Simulation summary

Within r²SCAN+rVV10, the reaction O-AlCl2* + H2O → O-AlCl(OH)* + HCl (co-reactant's ligand exchange; following O-H* + AlCl3 → O-AlCl2* + HCl; the grafted Al is bonded to one O and one OH of the surface) on hydroxylated h-La2O3(0001) with 10.0 OH/nm² (1.20 nm² simulation cell) (remark: other bonds change too) is found to have a zero-point energy correction to the reaction energy from the separated reactants to the separated products of -0.07 eV.
Within r²SCAN+rVV10, the reaction O-H* + TiI4 → O-TiI3* + HI (first ligand exchange) on hydroxylated anatase TiO2(001) with 4.7×10¹⁴ cm⁻² terminal OH groups (1.28 nm² simulation cell) is found to have a zero-point energy correction to the reaction energy from the separated reactants to the separated products of -0.14 eV.
The reaction Ta-O + HCl → Ta-Cl + H-O of one molecule with one Ta-O bond in amorphous Ta2O5 network (single typical site: bond length 1.93 Å, Ta under attack with 5 O neighbors, departing O with 2 Ta neighbors and a bond angle of 135°) was studied in r²SCAN+rVV10 (remark: a learned potential made the glass; other bonds change too; the molecule falls apart with no barrier; the attacked bond doesn't fully break), where its ZPE correction to the reaction energy (from the gas-phase molecule and pristine glass) equals 0.15 eV.
The ligand transfer F* + CH3COOH → CH3COO* + HF, which hands CH3COO to a top Hf atom (originally bonded to 5 F and 3 O) on fluorinated monoclinic HfO2(-111), with 18.3 F per nm² (1.31 nm² cell) was studied in r²SCAN+rVV10 (remark: other bonds change too; the ligand ends on another atom; the starting site has a lower form; the surface is metastable, as it has a lower form), where its zero-point energy correction to the reaction energy, from separated reactants to separated products equals -0.06 eV.
Within r²SCAN+rVV10, the reaction O-Zr(NEtMe)3* + OH → O-Zr(NEtMe)2(OH)* + NEtMe (ligand's substitution by a radical; following O-H* + Zr(NEtMe)4 → O-Zr(NEtMe)3* + HNEtMe; the grafted Zr is bonded to one O and one OH of the surface) on low-cristobalite SiO2(101) with 4.9 single silanol groups per square nanometre (1.63 nm² simulation cell) is found to have a zero-point energy correction to the reaction energy from the separated reactants to the separated products of 0.00 eV.
Within r²SCAN+rVV10, the etch step *AlCl + Cl2(g) → *AlCl-Cl + Cl (on 1 Al), where Cl is shared with Al (Cl2 splitting its Cl-Cl bond; once the site has reacted with 1 Cl2) on (10-10) face of AlN with no preadsorbed species (lateral cell size: 0.93 nm²) (remark: the product is barely a minimum) is found to have a ΔZPE of reaction, from isolated reactants to product of 0.02 eV.
The etch step (*Ge)3GeH + Br(g) → (*Ge)3Ge• + HBr(g) (Br• taking H) on Ge(111), with one H on each top Ge atom (1.25 nm² cell) was studied in r²SCAN+rVV10 (remark: without the halogen atom's spin-orbit coupling), where its zero-point energy correction to the reaction energy from separated reactants to separated products equals -0.04 eV.
Within r²SCAN+rVV10, the etch step *AlF3 + *O + HF(g) + HF(g) → *AlF3-F + *O-H + HF(g), where F is shared with Al (HF splitting its H-F bond over AlF3 and O, with a second HF as the proton's relay) on fluorinated α-Al2O3(1-102), with 8.2 terminal F and 8.2 bridging F per nm² (1.22 nm² cell) (remark: the surface is metastable, as it has a lower form) is found to have a zero-point energy correction to the reaction energy, from separated reactants to separated products of 0.15 eV.
The reaction SiH3* + H* → SiH4(g) (recombinative desorption) at two neighbouring top atoms (Ga-SiH3 and Ga-H) on H-passivated GaN(0001), except at the reaction site (0.75 ML H coverage, 1.05 nm² surface cell) was studied in r²SCAN+rVV10 (remark: the surface rearranged as it relaxed), where its zero-point vibrational contribution to the energy of reaction to the separated products equals -0.05 eV.
The ligand transfer Cl* + Zn(C2H5)2 → C2H5* + ZnCl(C2H5), which hands C2H5 to a top Cu atom (originally bonded to 3 Cl) on CuCl(110) (1.60 nm² cell) was studied in r²SCAN+rVV10 (remark: other bonds change too; the product has a lower form; the whole slab distorted, so it may not be the real surface), where its zero-point energy correction to the reaction energy, from separated reactants to separated products equals 0.00 eV.
The reaction Zn-O + H2S → Zn-SH + H-O of one molecule with one Zn-O bond in amorphous InGaZnO4 network (at one 2 Å bond picked for a low transition state, with the attacked Zn bonded to 4 O, and the leaving O to 1 Ga, 2 Zn and 1 In at angles of 111°, 120° and 122° to the bond) was studied in r²SCAN+rVV10 (remark: a learned potential made the glass; other bonds change too; the molecule falls apart with next to no barrier), where its ZPE correction to the reaction energy (from the gas-phase molecule and pristine glass) equals 0.16 eV.
Within r²SCAN+rVV10, the reaction B(CH3)3(g) → B(CH3)2* + CH3* (dissociative adsorption) at two neighbouring top atoms (bare C and bare C) on otherwise H-terminated 4H-SiC(000-1) (0.98 nm² simulation cell) is found to have a ΔZPE of reaction (separated reactants → product) of 0.17 eV.
The reaction Si-H + NH3 → Si-NH2 + H2 of one molecule with one Si-H bond in hydrogenated amorphous silicon, with 10% H (modelled as H12Si108) (at one 1.5 Å bond picked as typical, with the attacked Si bonded to H at 1.50, Si at 2.30, Si at 2.32 and Si at 2.32 Å, and the leaving H to 1 Si) was studied in r²SCAN+rVV10 (remark: a learned potential made the glass; some cells of the glass have a lower form), where its ZPE correction to the reaction energy (relative to the free gas and the empty glass, by-product removed to the gas phase) equals -0.17 eV.
Within r²SCAN+rVV10, the reaction Si-O + HCl → Si-Cl + H-O of one molecule with one Si-O bond in amorphous MgSiO3 network (at one 1.55 Å bond between the attacked Si (bonded to 4 O) and the leaving O (bonded to 1 Si and 1 Mg, bond angle 151°), selected for its low transition state) (remark: a learned potential made the glass; other bonds change too; the molecule falls apart with no barrier; the attacked bond doesn't fully break) is found to have a ZPE correction to the reaction energy (from the gas-phase molecule and pristine glass) of 0.18 eV.
The etch step (*GeF)(*Si)2SiF + F2(g) → (*Si)2SiF2 + *GeF2 (F2 breaking the Si-Ge dimer bond) on F-covered Si0.5Ge0.5(100) surface (2×1, 1 F on each dimer atom) (initial d(Si–F) = 1.59 Å, d(Si–Si) = 2.35 and 2.35 Å, d(Si–Ge) = 2.47 Å at the reacting Si, 2.47 Å bond cleaved, 1.22 nm² supercell) was studied in r²SCAN+rVV10 (remark: one random arrangement of the alloy), where its ΔZPE of reaction, from isolated reactants to product equals 0.07 eV.
The etch step *NH2 + *NH → *N + NH3(g) (NH3 forming from NH2 and a neighbouring NH; once the site has reacted with 3 HCl) on bare cubic TaN(100), distorted (in-plane supercell area: 1.54 nm2) was studied in r²SCAN+rVV10 (remark: other bonds change too; the ideal slab's distortion is peculiar to this cell; the initial surface may have a lower form; the reference surface relaxed to a lower form), where its ΔZPE for the step to the separated products equals -0.11 eV.
Within r²SCAN+rVV10, the etch step (*Si)2(*SiH)SiH + H2O2(g) → (*Si)(*SiH)SiH(OH) + *Si(OH) (H2O2 breaking the Si-Si back bond; biaxially strained by +2%) on Si(100)-(2×1), with one H on each dimer atom (1.23 nm² cell) is found to have a ΔZPE of reaction, from isolated reactants to product of 0.06 eV.
The ligand transfer Cl* + Hdmae → dmae* + HCl (dmae = 2-dimethylaminoethoxide), which hands dmae to a top Mg atom (originally bonded to 5 Cl) on (10-14) surface of MgCl2 (in-plane supercell area: 1.56 nm2) was studied in r²SCAN+rVV10 (remark: the product has a lower form), where its zero-point energy correction to the reaction energy, from separated reactants to separated products equals -0.15 eV.